Computed values

Formula & System & Functional & Remark & Result \\
\hline
adsorbed PF3 on Pt(111) & - & RPBE//rev-vdW-DF2 & the same calculation in rev-vdW-DF2 missed its lab check & binding energy to the surface (negative if bound) -1.08 eV; formation energy E_f with respect to gaseous HF, PH3 and H2 -2.09 eV \\
CH2 on clean Co(0001) & coverage 1.19 per nm², intact & r²SCAN+rVV10 in VASP & this method missed its lab check & ΔE_ads (negative means binding) -3.97 eV \\
PCl3 on hydroxylated α-Al2O3(0001) with 15.3 bridging OH per nm² & coverage 0.73 per nm², intact & HSE06-D3//r²SCAN+rVV10 & not checked against measurements; at best metastable, as a reacted form is lower in r2SCAN+rVV10 & ΔE_ads (negative means binding) -0.69 eV \\
adsorbed MoO2F2 on Mo(110) & - & optB88-vdW//rev-vdW-DF2 & the same calculation in rev-vdW-DF2 missed its lab check & binding energy to the surface (negative if bound) -4.08 eV; ΔEf [Mo(s), HF(g), H2O(g), H2(g) reference] -4.87 eV \\
adsorbed O2 on Co/Si-terminated CoSi2(110) & - & RPBE//rev-vdW-DF2 & the same calculation in rev-vdW-DF2 missed its lab check & binding energy to the surface (negative if bound) -2.40 eV; reaction energy of formation from gaseous H2O and gaseous H2 2.32 eV \\
SiCl3I on Si-terminated TiSi(210) (b < c < a setting) & - & rev-vdW-DF2 & this method missed its lab check & binding energy to the surface (negative if bound) -0.85 eV; formation energy relative to HCl(g), SiH4(g), HI(g) and H2(g) -3.84 eV \\
adsorbed HCHO on Ru(10-11) & - & RPBE//rev-vdW-DF2 & the same calculation in rev-vdW-DF2 missed its lab check & binding energy to the surface (negative if bound) -1.05 eV; formation energy E_f with respect to gaseous CH4, H2O and H2 1.32 eV \\
adsorbed Si2Cl6 on β-Si3N4(0001) with surface densities of 6.0 nm⁻² OH and 6.0 nm⁻² NH & coverage 0.67 per nm², intact & RPBE-D3//r²SCAN+rVV10 & not checked against measurements; partly dissociated, with a bond stretched by over 18%; the surface is metastable, as it has a lower form; a bond of the surface opens & ΔE_ads (negative means binding) -0.51 eV \\
H2S on a Si(100)-(2×1) slab whose dimer atoms each carry one Cl & coverage 0.85 per nm², intact & r²SCAN+rVV10 & not checked against measurements & ΔE_ads (negative means binding) -0.17 eV \\
F2 on a Ge(100)-(2×1) slab whose dimer atoms each carry one Cl & coverage 0.78 per nm², intact & RPBE-D3//r²SCAN+rVV10 & not checked against measurements; at best metastable, as a reacted form is lower in r2SCAN+rVV10 & ΔE_ads (negative means binding) -0.06 eV \\
SiF2 adsorbed on Ir(111), with a quarter layer of O in fcc hollows (2×2) & coverage 0.98 per nm², intact & vdW-DF2 & not checked against measurements; a bond of the surface opens & ΔE_ads (negative means binding) -2.61 eV \\
CF3COOH adsorbed on α-cristobalite SiO2(101) with 2.4 OSiMe3 and 2.4 OH per nm² & coverage 0.61 per nm², intact & HSE06-D3//r²SCAN+rVV10 & not checked against measurements; distant slab atoms move, so it may depend on the cell's size; one of several forms of this termination; at best metastable, as a reacted form is lower in r2SCAN+rVV10 & ΔE_ads (negative means binding) -0.81 eV \\